Calculations on the point defect Mn<sub>Fe</sub> in Heusler Co<sub>2</sub>FeSi (sublattice concentration 1/8) with r2SCAN+rVV10 (remark: doubtful: it includes the strain energy of another functional's geometry) yield a substitution energy E<sub>sub</sub> of -0.69 eV.
Calculations on the (11-20) surface plane of Al<sub>4</sub>C<sub>2</sub>Si (R-3m, rhombohedral) (t<sub>film</sub> = 3.6 Å) with vdW-DF-cx yield a computed direct band gap of 1.128 eV.
With PBE0@PBE, we obtain for Sr<sub>2</sub>HfO<sub>4</sub> (Pbam, orthorhombic) a computed direct band gap of 5.848 eV.
Calculations on the (0001) surface plane of rhombohedral elemental antimony (R-3m, rhombohedral) (t<sub>film</sub> = 7.4 Å) with PBEsol (remark: doubtful: the k-mesh, or the interpolation on it, may be too coarse) yield a near-Fermi-level density of states (DOS, window half-width ≈ 0.2 eV) of 0.099 states/eV per atom.